Crystal & Space group & Method & Remark & Result \\
\hline
Ag$_{2}$BGaO$_{4}$ & No. 82 & r2SCAN with HSE06 band edges & only lower bounds & p-type limit of E$_{F}$ − E$_{V}$ 0.08 eV; depth of the n-type pinning level below E$_{C}$ 0.53 eV \\
K2NiF4-type Ba$_{2}$O$_{4}$Zr & - & r2SCAN with HSE06 band edges & - & p-type limit of E$_{F}$ − E$_{V}$ 0.81 eV; depth of the n-type pinning level below E$_{C}$ -0.48 eV \\
Ge2TeSe & Pm & r2SCAN+rVV10 with HSE06 band edges & - & p-type limit of E$_{F}$ − E$_{V}$ -0.80 eV; depth of the n-type pinning level below E$_{C}$ 0.58 eV \\
cubic N$_{4}$Si$_{3}$ & - & r2SCAN with HSE06 band edges & - & p-type limit of E$_{F}$ − E$_{V}$ 0.60 eV; depth of the n-type pinning level below E$_{C}$ -0.01 eV \\
K2NiF4-type O$_{4}$SnSr$_{2}$ & No. 139 & r2SCAN with HSE06 band edges & - & p-type limit of E$_{F}$ − E$_{V}$ 0.97 eV \\
BGeLiO$_{4}$ & No. 82 & r2SCAN with HSE06 band edges & only lower bounds & p-type limit of E$_{F}$ − E$_{V}$ 2.30 eV; depth of the n-type pinning level below E$_{C}$ 1.53 eV \\
MoFe2P12 & Pbcn & r2SCAN with HSE06 band edges & - & p-type limit of E$_{F}$ − E$_{V}$ -0.08 eV; depth of the n-type pinning level below E$_{C}$ -1.18 eV \\
Pa$_{3}$Rh$_{3}$Sb$_{4}$ & No. 220 & r2SCAN with HSE06 band edges & only lower bounds & p-type limit of E$_{F}$ − E$_{V}$ -0.38 eV; depth of the n-type pinning level below E$_{C}$ -0.43 eV \\
Mg2ZnSe2S & Cmc21 & r2SCAN with HSE06 band edges & - & p-type limit of E$_{F}$ − E$_{V}$ 0.15 eV; depth of the n-type pinning level below E$_{C}$ 0.07 eV \\
Ag$_{2}$BeS$_{4}$Sn & No. 82 & r2SCAN with HSE06 band edges & - & p-type limit of E$_{F}$ − E$_{V}$ 0.25 eV; depth of the n-type pinning level below E$_{C}$ 0.40 eV \\
ordered Hf$_{0.5}$Ti$_{0.5}$O$_{2}$ & No. 13 & r2SCAN with HSE06 band edges & only lower bounds & p-type limit of E$_{F}$ − E$_{V}$ 1.36 eV; depth of the n-type pinning level below E$_{C}$ 0.11 eV \\
AgO$_{4}$PZn & No. 4 & r2SCAN with HSE06 band edges & only lower bounds & p-type limit of E$_{F}$ − E$_{V}$ 1.00 eV; depth of the n-type pinning level below E$_{C}$ 1.64 eV \\
Al$_{14}$Ca$_{11}$O$_{32}$ & No. 5 & r2SCAN with HSE06 band edges & only lower bounds & p-type limit of E$_{F}$ − E$_{V}$ 2.48 eV; depth of the n-type pinning level below E$_{C}$ -0.97 eV \\
N$_{2}$SrTi & No. 129 & r2SCAN with HSE06 band edges & - & p-type limit of E$_{F}$ − E$_{V}$ 0.39 eV; depth of the n-type pinning level below E$_{C}$ -1.39 eV \\
Bi3In4S10 & P-1 & r2SCAN with HSE06 band edges & only lower bounds & p-type limit of E$_{F}$ − E$_{V}$ 0.61 eV; depth of the n-type pinning level below E$_{C}$ 0.31 eV \\
O$_{8}$Pb$_{2}$Ti$_{3}$ & No. 12 & r2SCAN+rVV10 with HSE06 band edges & - & p-type limit of E$_{F}$ − E$_{V}$ 0.45 eV; depth of the n-type pinning level below E$_{C}$ 0.55 eV \\
BO$_{12}$S$_{3}$Y & No. 15 & r2SCAN with HSE06 band edges & only lower bounds & p-type limit of E$_{F}$ − E$_{V}$ 0.82 eV; depth of the n-type pinning level below E$_{C}$ 2.97 eV \\
Cu2SiSe3 & Cc & r2SCAN with HSE06 band edges & - & p-type limit of E$_{F}$ − E$_{V}$ -0.54 eV; depth of the n-type pinning level below E$_{C}$ 0.71 eV \\
I$_{7}$Nb$_{3}$Te & No. 156 & r2SCAN+rVV10 with HSE06 band edges & - & p-type limit of E$_{F}$ − E$_{V}$ 0.09 eV; depth of the n-type pinning level below E$_{C}$ -0.37 eV \\
monoclinic HfO$_{2}$ & No. 14 & r2SCAN with HSE06 band edges & - & p-type limit of E$_{F}$ − E$_{V}$ 0.92 eV; depth of the n-type pinning level below E$_{C}$ -0.11 eV \\
O$_{3}$PdSe & No. 12 & r2SCAN+rVV10 with HSE06 band edges & - & p-type limit of E$_{F}$ − E$_{V}$ -0.21 eV; depth of the n-type pinning level below E$_{C}$ -0.06 eV \\
B$_{2}$Ba$_{2}$MgO$_{6}$ & No. 166 & r2SCAN with HSE06 band edges & only lower bounds & p-type limit of E$_{F}$ − E$_{V}$ 0.36 eV; depth of the n-type pinning level below E$_{C}$ 1.85 eV \\
CdCl$_{8}$Na$_{6}$ & No. 225 & r2SCAN with HSE06 band edges & only lower bounds & p-type limit of E$_{F}$ − E$_{V}$ 1.07 eV; depth of the n-type pinning level below E$_{C}$ 1.39 eV \\
stannite-type Cu$_{2}$SiTe$_{4}$Zn & - & r2SCAN+rVV10 with HSE06 band edges & - & p-type limit of E$_{F}$ − E$_{V}$ -0.13 eV; depth of the n-type pinning level below E$_{C}$ 0.70 eV \\
MgO$_{6}$Pd$_{2}$Pt & No. 65 & r2SCAN with HSE06 band edges & - & p-type limit of E$_{F}$ − E$_{V}$ -0.47 eV; depth of the n-type pinning level below E$_{C}$ -0.05 eV \\
W2MoSe6 & P-6m2 & r2SCAN+rVV10 with HSE06 band edges & only lower bounds & p-type limit of E$_{F}$ − E$_{V}$ -2.16 eV; depth of the n-type pinning level below E$_{C}$ -0.72 eV \\
AsFS & No. 11 & r2SCAN+rVV10 with HSE06 band edges & - & p-type limit of E$_{F}$ − E$_{V}$ 0.28 eV; depth of the n-type pinning level below E$_{C}$ 1.09 eV \\
F$_{6}$GeLi$_{2}$ & No. 136 & r2SCAN with HSE06 band edges & only lower bounds & p-type limit of E$_{F}$ − E$_{V}$ 0.45 eV \\
ilmenite-type CuO$_{3}$V & No. 148 & r2SCAN with HSE06 band edges & - & p-type limit of E$_{F}$ − E$_{V}$ 0.40 eV; depth of the n-type pinning level below E$_{C}$ 0.26 eV \\
InSe$_{3}$Si & No. 162 & r2SCAN+rVV10 with HSE06 band edges & - & p-type limit of E$_{F}$ − E$_{V}$ 0.46 eV; depth of the n-type pinning level below E$_{C}$ -0.62 eV \\
CCaN$_{2}$ & No. 166 & r2SCAN with HSE06 band edges & only lower bounds & p-type limit of E$_{F}$ − E$_{V}$ 1.00 eV; depth of the n-type pinning level below E$_{C}$ 0.03 eV \\
tetragonal BiOCl & P4/nmm & r2SCAN+rVV10 with HSE06 band edges & - & p-type limit of E$_{F}$ − E$_{V}$ 0.83 eV; depth of the n-type pinning level below E$_{C}$ 0.21 eV \\